DFT results

## rhombohedral MoNbTaP3 in R3, #146
WC results
density of states within about 0.2 eV of the Fermi level: 0.419 states/eV per atom

## triclinic SiGeO4 in P1, #1
DFT-r2SCAN results
highest zone-centre vibration of the computed cell: 1117 cm⁻¹
energy of mixing from SiO2 and GeO2 in the C2/c structure: 11.73 meV/atom

## rhombohedral Ba4N2HBr in R-3m, #166, under biaxial strain of +0.75% in the (0001) plane
DFT-PBEsol results
lowest optical phonon at the zone centre (negative if imaginary): 21.91 cm⁻¹

## tetragonal CuTiZr in I4mm, #107
r²SCAN+SOC results
formation energy: -0.12 eV per atom

## trigonal MgCsSbBr6 in P312, #149
DFT-r2SCAN results
lattice constant a: 7.103 Å
lattice constant c: 8.233 Å
density: 3.501 g/cm³
mean distance to the nearest neighbour: 2.810 Å
shortest distance from Sb to its first shell of neighbours: 2.820 Å
longest distance from Sb to its first shell of neighbours: 2.820 Å

## Nb2Ru3In in P4/mmm
DFT-HSE06 results
density of states within about 0.2 eV of the Fermi level: 0.586 states/eV per atom

## hexagonal OsB
DFT-r2SCAN results
volume: 10.3 Å³ per atom

## Cs2AuCl in R-3m
DFT-HSE06 results
formation energy: -1.16 eV per atom

## rhombohedral SnAgCu in R-3m, #166
PET-MAD-S 1.6 (machine-learned potential) results
formation energy: 0.11 eV per atom

## trigonal PdNa2C2 in P-3m1, #164, -3.6% uniaxial deformation along [0001]
DFT-r2SCAN results
volume: 17.5 Å³ per atom

## tetragonal AlPt2Mg in I4/mmm, #139, cell parameters taken from MgPt2In
DFT-r2SCAN results
remark: without LO-TO splitting
highest zone-center phonon frequency: 302 cm⁻¹

## Fe3Al2Si in P4/mmm
HSE12 results
theoretical band gap: 0.00 eV

## cubic Sn7C in P-43m, #215
DFT-r2SCAN results
theoretical band gap: 0.00 eV

## Al3B2As5 in R3m, -2.4% biaxial strain in the (10-10) plane
PET-OMat-S (machine-learned potential) results
lowest optical phonon at the zone centre (negative if imaginary): 46.34 cm⁻¹

## Ti2PtCuAl2 in P-6m2
EAM (force field) results
elastic constant C44: 8.67 GPa
Poisson's ratio (Hill average): 0.403
longitudinal speed of sound in a polycrystal: 4.125 km/s
transverse speed of sound in a polycrystal: 1.662 km/s
elastic Debye temperature: 222.6 K

## monoclinic InSeS in P2_1/c, #14
DFT-r2SCAN results
lowest optical phonon at the zone centre (negative if imaginary): 44.64 cm⁻¹
mean electronic relative permittivity: 7.127
long-wavelength refractive index (mean over directions): 2.670

## monoclinic ScSb3Se4Te2 in Pm, #6
DFT (LDA) results
volume: 26.8 Å³ per atom

## hexagonal PbPdLa in P6_3mc, #186
PET-OMAD-S (machine-learned potential) results
lowest optical phonon at the zone centre (negative if imaginary): 66.51 cm⁻¹

## tetragonal Cu2NiSc3 in P4/mmm, #123
DFT-PBEsol results
volume: 16.1 Å³ per atom

## rhombohedral Al5InN4As2 in R3, #146, under biaxial strain of +0.8% in the (0001) plane
DFT (LDA) results
energy relative to the unstrained cell: 1.581 meV/atom
mean in-plane stress, positive in tension: 2.033 GPa

## orthorhombic Bi2CdSr2 in Cmc2_1, #36
DFT-r2SCAN results
formation energy: -0.89 eV per atom

## SrPtZn2 in R3m
DFT-PBEsol results
lowest optical phonon at the zone centre (negative if imaginary): 68.43 cm⁻¹
resistivity from phonons at 300 K (in the basal plane): 15.86 μΩ cm
resistivity from phonons at 300 K (along c): 49.14 μΩ cm
electron-phonon coupling constant λ: 0.509
electrons' mean free path at 300 K: 6.886 nm

## rhombohedral Sn3HfS6Se2 in R-3m, #166
evGW0@r²SCAN results
theoretical smallest direct gap: 1.632 eV

## triclinic RbCs3H4Se4 in P1, #1
DFT-HSE06 results
theoretical band gap: 3.66 eV